First-principles data

According to PBEsol, Cu3Cd2S3Se2 (space group R3m, #160) has a formation energy of -0.28 eV per atom. At the PBEsol level, Pb9Si2C5 (space group Pm) shows a formation energy of 0.79 eV per atom. At the PBEsol level, chalcopyrite lithium indium selenide (space group I-42d, #122) shows a formation energy of -0.87 eV per atom. At the rSCAN level, Zn2Pt (space group Fm-3m, #225) shows a formation energy of -0.38 eV per atom. At the PET-OMat-S (machine-learned potential) level, Hf2VTiN4 (space group Cmmm) shows a formation energy of -1.58 eV per atom. At the PBEsol level, TiNb5C5 (space group Cm) shows a formation energy of -0.78 eV per atom. At the PBEsol level, PbSnBa2O6 (space group I4/m, #87) shows a formation energy of -2.04 eV per atom. According to r2SCAN, BaPbHfZrO6 (space group I-4) has a formation energy of -3.25 eV per atom. At the PBEsol+D3(BJ) level, In3Ga2AlAs6 (space group Cm) (remark: doubtful: it includes the strain energy of another functional's geometry) shows a formation energy of -0.20 eV per atom. According to r²SCAN+D3(BJ)-ATM, Nb4As3P (space group P1) (P1 order with 38% unlike pairs) (remark: doubtful: it includes the strain energy of another functional's geometry) has a formation energy of -0.90 eV per atom. At the LAK level, Al2YLuO6 (space group P4/mmm, #123) (remark: doubtful: it includes the strain energy of another functional's geometry) shows a formation energy of -3.48 eV per atom. According to SevenNet-0 (machine-learned potential), Mg4Se3Te (space group Cm, #8) has a formation energy of -1.15 eV per atom. At the PBEsol level, Al2SiO5 (space group C2/c, #15) (remark: doubtful: it includes the strain energy of another functional's geometry) shows a formation energy of -3.00 eV per atom. Experimentally, Al2SiO5 (sillimanite, Pnma) has a formation enthalpy of -2587.8 kJ/mol (298 K). According to PET-OMat-S (machine-learned potential), VTa3B4 (space group Pm, #6) has a formation energy of -0.79 eV per atom. According to PBE, Li2BiNbO6 (space group R-3) has a formation energy of -1.84 eV per atom. At the PBE level, HZO (HfZrO4) (space group R-3m, #166) (remark: doubtful: it includes the strain energy of another functional's geometry) shows a formation energy of -3.38 eV per atom. At the SCAN level, VWGeSi3 (space group P4mm, #99) (remark: doubtful: it includes the strain energy of another functional's geometry) shows a formation energy of -0.24 eV per atom. According to PBE, WAsI (space group P-6m2) (remark: doubtful: it includes the strain energy of another functional's geometry) has a formation energy of 0.46 eV per atom. According to PBE, AlIn2PAs2 (space group I-4m2, #119) has a formation energy of -0.31 eV per atom. At the PET-OMat-S (machine-learned potential) level, Mn2SeTe (space group P-6m2, #187) shows a formation energy of -0.22 eV per atom. At the LDA level, Zn5HgTe6 (space group Pm, #6) shows a formation energy of -0.18 eV per atom. At the PBE level, a 2D sheet of boron antimonide (BSb) shows a formation energy of 0.84 eV per atom. According to PBE, NiPtSi (space group F-43m, #216) has a formation energy of -0.19 eV per atom. At the r2SCAN level, SnTiSr2O6 (space group P4/mmm, #123) (remark: doubtful: it includes the strain energy of another functional's geometry) shows a formation energy of -2.99 eV per atom.